Simulation summary

Formula; System; Functional; Remark; Result
one N atom replacing one O atom in amorphous In-Ga-Zn oxide (In:Ga:Zn atomic ratio 5:1:3); charge +1, as N bonded to an O, with O bonded to Ga at 1.82 Å, In at 2.20 Å, and N bonded to Zn at 1.96 Å, In at 2.19 Å, In at 2.19 Å; r2SCAN; a learned potential made the glass; "d(O–N) 1.475 Å; highest local vibrational mode frequency of the defect (harmonic, frozen host) 924 1/cm; Bader charge on that O atom -0.94 e; Bader charge on that N atom -0.81 e"
the reaction N2H4* → NH2NH* + H* on Mo(110) precovered with 1.7 (Cp) per nm²; 1.75 nm² cell; harmonic transition-state theory on RPBE//rev-vdW-DF2; -; "log10 of the rate constant of the forward reaction in s⁻¹ at 200 °C 8.4; log10 of the rate constant of the forward reaction in s⁻¹ at 300 °C 9.2; log10 of the rate constant of the forward reaction in s⁻¹ at 400 °C 9.7; base-10 logarithm of the per-site reverse rate constant in s⁻¹ at 300 °C and unit coverages -1.0"
Ar–Sn pair (neutral atoms, isolated); head-on impact, CM-frame energies, lowest electronic state obtained; scalar-relativistic CCSD(T); not checked against measurements; "closest-approach distance at 1 eV 2.348 Å; closest-approach distance at 3 eV 2.058 Å; closest-approach distance at 10 eV 1.733 Å; closest-approach distance at 30 eV 1.439 Å; closest-approach distance at 100 eV 1.111 Å; closest-approach distance at 300 eV 0.834 Å"
wet-chemical Si-Si bond oxidation by aqueous peracetic acid in a SiHF2-SiH3 cluster representing silicon; reactants plus 3 explicit H2O, etchant conc. 1 M, multistep oxidative route; ωB97M-V/SMD//B3LYP-D4; this method missed its lab check; "G(reactant complex) − G(separated reactants) at 25 °C 22.7 kJ mol⁻¹; ΔG(separated reactants → intermediate adduct) at 25 °C 30.3 kJ mol⁻¹; Gibbs energy of the second transition state relative to the separated reactants (2 Si-O bonds form, Si-Si breaks and O-O breaks, 25 °C) 57.2 kJ/mol; ΔG of the product complex vs. separated reactants (25 °C) -529.7 kJ mol⁻¹"